Simulation summary

r²SCAN run on Y3Ni7Rh2 in R-3m finished: mean Bader charge (Y) = 1.60 e, mean Bader charge (Ni) = -0.51 e, mean Bader charge (Rh) = -0.64 e
r²SCAN run on Sc2Zn2In in P4/mbm finished: mean Bader charge (Sc) = 1.47 e, mean Bader charge (Zn) = -1.13 e, mean Bader charge (In) = -0.69 e
r²SCAN run on Pd2Zn5 in P4/mbm finished: mean Bader charge (Pd) = -0.60 e, mean Bader charge (Zn) = 0.24 e
r²SCAN run on Hf2MoFe5B2 in P4/mbm finished: mean Bader charge (Hf) = 1.60 e, mean Bader charge (Mo) = 0.25 e, mean Bader charge (Fe) = -0.37 e, mean Bader charge (B) = -0.80 e